| Crystal | Case | Theory | Magnitude of the imaginary vibrational frequency [cm^-1] | d(F–Ti) of the additional bond between the reactants [angstrom] | Mayer bond order (MBO) of the additional F–Ti bond linking the reactants | sum of Hirshfeld atomic charges Σq over the fragment from reactant 1 [e] | net unpaired spin population on the atoms from the first reactant |
|---|---|---|---|---|---|---|---|
| TS for the homogeneous vapor-phase exchange of ligands that converts RhF6 and TiCl4 into RhClF5 and TiCl3F | quartet path | ωB97X-D3(BJ) | 64 | 2.34 | 0.18 | -0.08 | 2.00 |